First-principles data

formula & symmetry & case & theory & remark & result & expt. \\
\hline
InHfZn & I4mm, no. 107 & - & r²SCAN & - & resistivity ρ at 300 K 20.4 μΩ·cm & - \\
KAgPo & P4/nmm, no. 129 & - & rSCAN & - & cell volume per atom 32.9 Å³/atom & - \\
CrPt$_{4}$ & I4/m, no. 87 & - & GGA-PBEsol & not the ground state & C13 204.3 GPa; C33 360.5 GPa; C44 145.8 GPa; maximum atom-resolved spin moment 1.438 μB; Poisson's ratio (Voigt–Reuss–Hill average) 0.307; v$_{L}$ (polycrystal) 4.644 km/s & - \\
Sb2B3P4As & R3m & - & HSE & - & formation energy 0.11 eV/atom & - \\
ZrAuAl$_{5}$ & P4/mmm, no. 123 & - & GGA-PBEsol & - & resistivity ρ at 300 K 41.8 μΩ·cm & - \\
CSi11 & Pmm2 & - & DFT-LDA & - & formation energy 0.11 eV/atom & - \\
InGa3BAs5 & R3m & - & HSE & doubtful: it includes the strain energy of another functional's geometry & formation energy -0.20 eV/atom & - \\
monoclinic indium(II) selenide & - & - & HSE06+D3(BJ) & - & calculated smallest direct gap 1.956 eV & InSe (hexagonal layered): smallest direct gap 1.4 eV \\
TiTaAl$_{6}$ & P4/mmm, no. 123 & - & GGA-PBEsol & - & resistivity ρ at 300 K 16.4 μΩ·cm & - \\
Tilden's reagent & P2$_{1}$/c, no. 14 & at 6 GPa & r²SCAN+D3(BJ) & - & cell volume per atom 14.8 Å³/atom & - \\
Sn$_{2}$PbSi & I-42d, no. 122 & under uniaxial strain of +2% in the [110] direction, other dimensions fixed & AM05 & - & D(E) averaged from about 0.2 eV below to about 0.2 eV above E$_{F}$ 0.091 states/eV per atom & - \\
ScGeSbTe$_{4}$ & R3m, no. 160 & (0001) biaxial strain, ε = -1.5% & DFT-LDA & - & D(E) averaged from about 0.2 eV below to about 0.2 eV above E$_{F}$ 0.137 states/eV per atom; strain energy 3.340 meV per atom; ⟨σ$_{∥}$⟩ (tension positive) -1.238 GPa & - \\